Computed values

GFN1-xTB (tight binding) predicts that wurtzite BeSe (+1.5% biaxial strain in the (11-20) plane) has an energy relative to the unstrained structure of 5.000 meV per atom and a direction-averaged in-plane stress σ_ip (positive for tension) of 3.058 GPa.
DFT (PBEsol) gives Ag2YBiTe4 (space group P2/m) an E_form of -0.47 eV atom⁻¹.
HSE06 hybrid DFT predicts that CsKGa2Pb2 (space group No. 99) (remark: doubtful: it relaxed to a cell whose proportions differ from the given one's by over 8%) has an E_form of -0.16 eV atom⁻¹.
HISS gives Ca2LaBiO6 (space group No. 148) (remark: doubtful) an electron effective mass m* of 0.81 m_e.
r2SCAN meta-GGA predicts that Ga3PAsBi (space group No. 44) has a ρ of 5.889 g/cm³, a nearest-neighbor distance averaged over all atoms of 2.484 Å, an a of 4.109 Å, a cell length b of 4.110 Å, a unit-cell edge length c of 17.50 Å and an average Bi-site bond length (4 nearest neighbors) of 2.665 Å.
r2SCAN+rVV10 predicts that TeOBr2I2 (space group No. 12) (on the lattice of WOBr2I2) (remark: without LO-TO splitting) has a highest Γ-point phonon frequency of 756 cm^-1.
DFT (PBEsol) gives IrNiCu4 (space group No. 123) a product of resistivity and electron mean free path in the ab plane of 5.922 10⁻¹⁶ Ω m², a (ρλ)_c of 16.64 10⁻¹⁶ Ω m², a Poisson's ratio (Voigt–Reuss–Hill average) of 0.346, a polycrystalline P-wave velocity of 5.018 km/s, a polycrystalline shear wave velocity of 2.436 km/s and a Debye characteristic temperature from elastic data of 358.8 K.
HSE06 hybrid DFT gives Au2ZnGa2 (space group No. 164) (on the lattice of Pt2ZnGa2) a calculated bandgap energy of 0.00 eV.